First-principles data

1. C<sub>12</sub>H<sub>12</sub>N<sub>2</sub>Te<sub>2</sub> in P-1, triclinic, P = 4 GPa: r2SCAN+D3(BJ) longest distance from C to its first shell of neighbours 1.484 Å, change in volume -16.97 %